At the a search for surface states (r2SCAN) level, Sn2Sb2Te5 (P-3m1, #164) shows a calculated surface bandgap Eg of 0.50 eV.
At the a search for surface states (r2SCAN) level, orthorhombic BeSiN2 (Pna21) (face: (1 0 0)) shows a calculated surface bandgap Eg of 2.84 eV.
According to a search for surface states (r2SCAN), TiW2O8 (C2/c) (face: (1 1 0), atoms: as cut) has a calculated surface bandgap Eg of 1.81 eV.